DFT results

DFT (r2SCAN) predicts that the (10-11) surface of Mg4Au2Sn [R-3m] (11.9 Å film) has a work function Φ of 3.6 eV.

DFT-PBEsol gives a (110) slab of Mo4Rh5Zn [P4/mmm] (7.7-Å-thick slab) a work function Φ of 4.7 eV.

r²SCAN+SOC gives a (101) slab of ZrTaC2 [P4/nmm] (9.1-Å-thick slab) a work function Φ of 3.9 eV.

BLYP gives a (11-20) slab of ScNbC2 [P63/mmc] (8.0-Å-thick slab) a work function Φ of 2.8 eV.

hybrid DFT (HSE06) gives a (10-10) slab of MgCu2 [P63/mmc] (4.3-Å-thick slab) (remark: doubtful) a work function Φ of 3.6 eV.

r²SCAN+SOC predicts that a (100) slab of Ta2Al3 [Fdd2] (6.8-Å-thick slab) has a work function Φ of 4.2 eV.

BLYP gives a (110) slab of TiW2Mn [F-43m] (10.8-Å-thick slab) a work function Φ of 3.9 eV.

r²SCAN+rVV10 gives a (11-20) slab of ordered ScSe0.5S0.5 [R3m] (7.3-Å-thick slab) a work function Φ of 3.3 eV.

DFT-PBEsol predicts that a (100) slab of BaGa2Ge2 [Cmcm] (8.8-Å-thick slab) has a work function Φ of 3.5 eV.

hybrid DFT (HSE06) predicts that a (100) film of PdAg4Sn (about 9 Å thick (on the ordered crystal's own axes), with Cu for the outermost Ag) has a work function Φ of 4.7 eV.

r²SCAN+SOC gives a (10-10) slab of Ca3AuIn3Ge2 [P-62m] (19.0-Å-thick slab) a work function Φ of 3.2 eV.

DFT (r2SCAN) gives a (101) slab of Pt2AgZn2 [P4/mbm] (10.5-Å-thick slab) a work function Φ of 4.5 eV.

DFT (LDA) predicts that a (001) slab of Ti2NbSi6 [C222] (19.7-Å-thick slab) has a work function Φ of 4.0 eV.

DFT (LDA) gives a (100) slab of CuGe2As3 [Imm2] (5.9-Å-thick slab) a work function Φ of 5.0 eV.

DFT-PBEsol gives a thin film exposing the (001) face of Nb (about 14 Å thick, with molybdenum in place of the outermost niobium) a work function Φ of 4.5 eV.

hybrid DFT (HSE06) predicts that a (10-10) slab of TiTaAl [P63/mmc] (11.8-Å-thick slab) has a work function Φ of 3.9 eV.

DFT (r2SCAN) predicts that a (010) slab of CaAuInGa [Cmc21] (15.8-Å-thick slab) has a work function Φ of 3.2 eV.

DFT (r2SCAN) predicts that an ultrathin sheet of HfTiVSe6 has a work function Φ of 5.8 eV.

DFT-PBEsol gives a (110) slab of Ir3Co4Pt [P4mm] (7.5-Å-thick slab) a work function Φ of 5.3 eV.

HISS gives a thin film exposing the (001) face of VCuAl (about 8 Å thick, with gold in place of the outermost copper) a work function Φ of 5.0 eV.

HISS gives a (001) slab of ordered Ta0.8Nb0.2 [I4/m] (6.6-Å-thick slab) a work function Φ of 3.8 eV.

DFT (LDA) predicts that a thin film exposing the (110) face of ScZrPtPd (thickness t ≈ 9 Å) has a work function Φ of 3.4 eV.

DFT-PBEsol gives the (11-20) surface of IrCo3Ni2 [P3m1] (3.8 Å film) a work function Φ of 4.7 eV.

BLYP predicts that the (11-20) surface of TaV3Ga2C2 [P3m1] (7.4 Å film) has a work function Φ of 3.2 eV.

HSE12s gives a (100) slab of Pt2NiCu3 [C2/m] (15.6-Å-thick slab) a work function Φ of 4.7 eV.

DFT-PBEsol gives the (11-20) surface of Sc4Pt3Ga [R-3m] (6.9 Å film) a work function Φ of 3.7 eV.

DFT (r2SCAN) gives a (110) slab of Rh3Cu7 [C2/m] (7.0-Å-thick slab) a work function Φ of 4.7 eV.

MS-B86bl predicts that a thin film exposing the (100) face of YbCuSb2 (about 13 Å thick, with lutetium in place of the outermost ytterbium) has a work function Φ of 4.0 eV.

DFT (r2SCAN) predicts that the (001) surface of Pt2AuAg8 [C2/m] (12.2 Å film) has a work function Φ of 4.4 eV.

DFT-PBEsol predicts that the (001) surface of LaPd4Sn6 [I-42m] (10.0 Å film) has a work function Φ of 4.4 eV.

hybrid DFT (HSE06) predicts that a (11-20) slab of Cr2SbTe6 [P-31m] (10.5-Å-thick slab) (remark: not the ground state) has a work function Φ of 5.2 eV.

DFT (r2SCAN) gives the I_S defect (site 4 of 6) in a sheet of Sb3AsS6 (substituted fraction x = 1/18) (remark: doubtful: it relaxed to a cell whose proportions differ from the given one's by over 8%) a work function Φ of 4.5 eV.